DFT results

Crystal; Space group; Functional; Minimum La–Ag interatomic distance [Å]; La–La nearest-neighbor distance [Å]; Minimum La–Sn interatomic distance [Å]
La5AgSn2; I4/mmm; r2SCAN; 3.46; 3.46; 3.46